Calculated properties

At the DFT (PBEsol) level, the band of the umbrella of CH3 bonded to Pt (the higher in wavenumber of 2 such; one mode per cell) at the reacting site after the step Pt(MeCp)Me3 → C9H15Pt* + H* (Pt(MeCp)Me3 dissociates at a C-H bond of the ring's methyl) on Ir(111) with fcc-site O at one-quarter-monolayer coverage in a (2×2) arrangement (computational cell 1.0 nm² in area) (remark: not checked against measurements; the product may have lower forms) shows an integrated IR absorption intensity per cell, polarised along the surface normal of 23 km/mol.

According to ωB97X-D3(BJ), gaseous SiF(OCH3)3 has a dipole moment μ of 0.27 D.

At the r2SCAN with HSE06 band edges level, Mn on Ga's site in Ga7AlAs8 [F-43m] (an ordered alloy, on the 4a site with 4 As neighbours at a mean 2.46 Å) (remark: a further charge may be stable; this method missed its lab check) shows a most positive thermodynamically stable charge state of 0.00 e and a q$_{min}$ (lowest stable charge state) of -1 e.

At the hybrid DFT (HSE06) level, a regular Ge-Ge bond with added H and F near the interface of GeO2 on Ge(001) (distance from interface 1 into the Ge: 1.1 Å) (remark: one site in one model; not checked against measurements) shows a reaction energy for passivation exchanging atoms with gas-phase H$_2$ and F$_2$, Fermi level at mid-gap of Ge, exothermic negative of -2.73 eV and a passivation reaction energy (negative if exothermic) from HF (Fermi level at mid-gap of Ge) of 0.17 eV.